- Sr2CaO3 in Fddd: r2SCAN rms displacement at 298 K (O, a) 0.085 Å, rms displacement at 298 K (O, b) 0.085 Å, rms displacement at 298 K (O, c) 0.085 Å
- orthorhombic In₃AsO₇ in C222₁: r2SCAN strongest infrared line 400 cm-1, strongest infrared line's intensity 1155 km/mol, total infrared intensity 8317 km/mol, highest polar longitudinal frequency 860 cm-1